Computed values

compound & space group & case & functional & remark & WF [eV] \\
\hline
TiW2Mn & - & (110) film, about 9 Å thick, with Zr for the outermost Ti & DFT-r2SCAN & doubtful & 4.4 \\
Co5CuAl6 & Cmmm & (010) surface, 12.1 Å film & vdW-DF2 & - & 4.9 \\
monoclinic Sc$_2$CrC$_2$ & C2/m, #12 & (001) facet, film thickness 11.0 Å & HSE03 & - & 3.2 \\
ZrNiSi & I4/mmm & (001) surface, 6.5 Å film & DFT-r2SCAN & - & 3.0 \\
monoclinic ZrTi$_5$C$_6$ & C2/m, #12 & (010) facet, film thickness 9.3 Å & r2SCAN+SOC & - & 3.8 \\
orthorhombic LaYCo$_2$ & Amm2, #38 & (010) facet, film thickness 8.0 Å & DFT-r2SCAN & - & 2.9 \\
Cu$_2$Sb$_2$S$_5$ & - & 2D slab & DFT-HSE06 & - & 6.3 \\
rhombohedral Au$_2$CuZn$_4$ & R-3m, #166 & (0001) facet, film thickness 20.4 Å & BLYP & doubtful & 4.0 \\
tetragonal Y$_3$PdAg$_2$ & P4/mmm, #123 & (110) facet, film thickness 10.0 Å & optB86b-vdW & - & 3.5 \\
hexagonal Ag$_3$Sn & P6$_3$/mmc, #194 & (0001) facet, film thickness 9.5 Å & DFT-r2SCAN & doubtful & 4.4 \\
tetragonal Ta$_2$AuAl & I4/mmm, #139 & (100) facet, film thickness 3.9 Å & vdW-DF3-opt1 & - & 4.3 \\
Rh$_2$O$_3$(II) & - & (010) facet, film thickness 7.7 Å & r2SCAN+SOC & - & 5.6 \\
tetragonal RhCo & I4$_1$/amd, #141 & (101) facet, film thickness 13.0 Å & HSE12s & doubtful & 4.2 \\
tetragonal TaCo$_4$Al$_5$ & P4/mmm, #123 & (101) facet, film thickness 8.3 Å & DFT (LDA) & - & 4.3 \\
rhombohedral TiTaCN & R3m, #160 & (11-20) facet, film thickness 6.1 Å & DFT-r2SCAN & - & 3.8 \\
cubic ScTiIrNi & F-43m, #216 & (110) facet, film thickness 4.4 Å & HISS+SOC & - & 3.6 \\